Simulation summary

r²SCAN+rVV10 predicts that Ag2ZnSnTe3S (Cm) (at 300 K) has a lattice thermal conductivity along the a axis of 1.2 W m⁻¹ K⁻¹, a κ_L along b of 1.0 W m⁻¹ K⁻¹ and a lattice thermal conductivity along the c axis of 0.90 W m⁻¹ K⁻¹.